First-principles data

Compound  Space group  System  Method  Remark  Result
ordered W0.5Mo0.5As0.5P0.5  Pmm2, #25  +4.5% uniaxial strain along [010]  PBE  -  DOS within ~0.4 eV of E_F 0.536 states/eV per atom; E(ε) − E(0) 25.00 meV atom⁻¹; uniaxial stress σ (positive in tension) 10.86 GPa
Ta3WC4  C2/m, #12  C2/m order with 46% unlike pairs  r²SCAN+rVV10  -  DOS within ~0.4 eV of E_F 0.250 states/eV per atom
RuCo2NiSi8  P2/m, #10  -2.4% biaxial strain in the (100) plane  WC  -  DOS within ~0.4 eV of E_F 0.357 states/eV per atom
ordered Hf0.125Ti0.875Si  Pm, #6  +1% uniaxial strain along [010]  RPBE  -  DOS within ~0.4 eV of E_F 0.403 states/eV per atom
HfPb5C3Ge3  P3m1, #156  -  LDA  -  DOS within ~0.4 eV of E_F 0.482 states/eV per atom
Mo3ReS6Se2  Cm  +3% shear strain between [100] and [010]  r²SCAN+D3(BJ)  -  DOS within ~0.4 eV of E_F 0.259 states/eV per atom; E(ε) − E(0) 1.046 meV atom⁻¹; shear stress 0.589 GPa
ordered Si0.5Ge2.5Sb4  Pm, #6  -  PBEsol  -  DOS within ~0.4 eV of E_F 0.314 states/eV per atom
Li3CoF6  R-3, #148  -  PBE  doubtful  DOS within ~0.4 eV of E_F 0.434 states/eV per atom; electron spin polarization in an energy window around E_F -55.56 %; maximum atom-resolved spin moment 3.066 μB